- trigonal Pb2CaS3 in P-3m1: DFT (LDA) harmonic average of the effective mass of holes over crystal directions 0.201 mₑ, isotropic shear modulus μ (Hill approximation) 37.69 GPa, modulus of elasticity (Hill average) 94.99 GPa, C11 111.8 GPa, C12 34.79 GPa
- orthorhombic PbZn3Te2Se2 in Cmm2: DFT (r2SCAN) harmonic average of the effective mass of holes over crystal directions 0.674 mₑ, highest Γ-point phonon frequency of the simulation cell 205.7 cm-1
- orthorhombic ordered Sn0.5Ge0.5AsSe in Pnna: rVV10 (remark: doubtful) harmonic average of the effective mass of holes over crystal directions 0.566 mₑ
- Be2Si2PSb3 in C2: DFT-PBEsol harmonic average of the effective mass of holes over crystal directions 0.214 mₑ, isotropic shear modulus μ (Hill approximation) 46.68 GPa, modulus of elasticity (Hill average) 114.4 GPa, Voigt-Reuss-Hill Poisson ratio ν_VRH 0.225, polycrystalline longitudinal elastic wave velocity vl 5.441 km s⁻¹
- monoclinic CdPb3Sn2Se4Te2 in C2: DFT (r2SCAN) harmonic average of the effective mass of holes over crystal directions 0.139 mₑ, highest Γ-point phonon frequency of the simulation cell 143.3 cm-1
- cubic ZrPtGe in F-43m: LDA (VWN) harmonic average of the effective mass of holes over crystal directions 0.374 mₑ
- KNaTeBr2Cl4 in C2: DFT (LDA) (remark: doubtful) harmonic average of the effective mass of holes over crystal directions 2.674 mₑ
- tetragonal MgZn2Se3 in P-4m2: DFT-PBEsol harmonic average of the effective mass of holes over crystal directions 0.354 mₑ, isotropic shear modulus μ (Hill approximation) 22.56 GPa, modulus of elasticity (Hill average) 59.98 GPa, C11 96.86 GPa, C12 28.87 GPa
- rhombohedral CaPtH2 in R-3m: WC harmonic average of the effective mass of holes over crystal directions 0.268 mₑ
- Be5SSe4 in R3m: DFT (r2SCAN) harmonic average of the effective mass of holes over crystal directions 0.411 mₑ
- tetragonal Cu2InBSe4 in I-4: SG4 harmonic average of the effective mass of holes over crystal directions 0.195 mₑ, isotropic shear modulus μ (Hill approximation) 29.54 GPa, modulus of elasticity (Hill average) 78.75 GPa, C11 104.0 GPa, C12 62.85 GPa
- monoclinic In2GaSe3 in C2/m: HSE06+D3(BJ) harmonic average of the effective mass of holes over crystal directions 0.385 mₑ, mixing enthalpy with respect to C2/m GaSe and C2/m InSe 4.541 meV/atom
- monoclinic ordered Zn0.75Hg0.25S0.25Se0.25Te0.5 in Cm: DFT-PBEsol harmonic average of the effective mass of holes over crystal directions 0.113 mₑ, isotropic shear modulus μ (Hill approximation) 22.75 GPa, modulus of elasticity (Hill average) 60.07 GPa, highest Γ-point phonon frequency of the simulation cell 289.3 cm-1, mixing enthalpy with respect to I-42m Hg4SSeTe2 and I-42m Zn4SSeTe2 4.984 meV/atom, Voigt-Reuss-Hill Poisson ratio ν_VRH 0.321
- Zn2AsN3 in Cmc21: rev-vdW-DF2 harmonic average of the effective mass of holes over crystal directions 0.898 mₑ
- Na2HfCl2Br4 in C2/m: DFT-PBEsol (remark: doubtful) harmonic average of the effective mass of holes over crystal directions 2.790 mₑ
- rhombohedral K3RbBeAs2 in R3m: LDA+SOC (remark: doubtful) harmonic average of the effective mass of holes over crystal directions 2.691 mₑ
- tetragonal ordered Ge0.75Si0.25 in P-4m2: DFT (LDA) (remark: doubtful: the gap is so narrow that the bands may be inverted) harmonic average of the effective mass of holes over crystal directions 0.082 mₑ
- cubic LiNbRhIn in F-43m: mBJ harmonic average of the effective mass of holes over crystal directions 0.284 mₑ
- tetragonal Ca4BiS2I in I4/mmm: DFT (LDA) (remark: doubtful) harmonic average of the effective mass of holes over crystal directions 0.315 mₑ
- LiHfIrSi in F-43m: DFT (LDA) harmonic average of the effective mass of holes over crystal directions 0.653 mₑ, isotropic shear modulus μ (Hill approximation) 87.23 GPa, modulus of elasticity (Hill average) 226.6 GPa, C11 262.8 GPa, C12 150.2 GPa
- orthorhombic Sn2F3Cl in Cmcm: r2SCAN+SOC harmonic average of the effective mass of holes over crystal directions 1.008 mₑ
- Na2HfF6 in P-62m: DFT-PBEsol (remark: doubtful: two programs disagree under PBEsol) harmonic average of the effective mass of holes over crystal directions 5.646 mₑ
- monoclinic Fr3HBrCl in C2/m: r2SCAN+D3(BJ)-ATM (remark: doubtful) harmonic average of the effective mass of holes over crystal directions 7.075 mₑ
- tetragonal LuScV2O8 in I-4: mTASK harmonic average of the effective mass of holes over crystal directions 2.228 mₑ